First-principles data

compound	functional	remark	result
CH$_{3}$NCH$_{2}$ + O → CH$_{3}$NCH + OH reaction with all species adsorbed on Mo(321)	harmonic transition-state theory on r2SCAN+rVV10//rev-vdW-DF2	the same calculation in rev-vdW-DF2 missed its lab check on barriers	common logarithm of the rate constant of the forward reaction in s⁻¹ per site, at 200 °C and unit coverages -1.4; common logarithm of the rate constant of the forward reaction in s⁻¹ per site, at 300 °C and unit coverages 1.1; common logarithm of the rate constant of the forward reaction in s⁻¹ per site, at 400 °C and unit coverages 2.8; log10(k$_{rev}$/s⁻¹) at 300 °C, per site at unit coverages 3.0
CO$_{2}$(ads) → CO(ads) + O(ads) on the Ru(10$\bar{1}$5) surface	harmonic transition-state theory on r2SCAN+rVV10//rev-vdW-DF2	the same calculation in rev-vdW-DF2 missed its lab check on barriers	log₁₀ of the forward rate constant k$_{f}$ (s⁻¹) at 200 °C 6.8; log₁₀ of the forward rate constant k$_{f}$ (s⁻¹) at 300 °C 7.9; log₁₀ of the forward rate constant k$_{f}$ (s⁻¹) at 400 °C 8.7; log10(k$_{rev}$/s⁻¹) at 300 °C, per site at unit coverages -1.2; log10 of the reactive sticking coefficient at 300 °C 0.0